First-principles data

1. Sr2Pd2Ag (Immm, No. 71): HISS atomic volume 25 Å³ per atom
2. NiFe2Se4 (C2/m, No. 12): GGA-PBEsol atomic volume 16 Å³ per atom